With HSEsol, we obtain for Sc2TlRbSe4 [P-6m2] a calculated minimum direct band gap of 2.585 eV and a harmonic mean of the directional hole effective masses of 0.539 m_0.